Compound & Theory & Remark & Activation energy for Ti vacancy migration along [1$\bar{1}$00] [eV] & Activation energy for Ti vacancy migration along [11$\bar{2}$$\bar{6}$] [eV] & Self-interstitial migration barrier along [1$\bar{1}$00] (Ti) [eV] \\
\hline
GB self-diffusion in hcp Ti (along the (11$\bar{2}$1)[1$\bar{1}$00] symmetric tilt GB) & RPBE & the same calculation in r2SCAN missed its lab check & 0.17 & 0.17 & 0.55 \\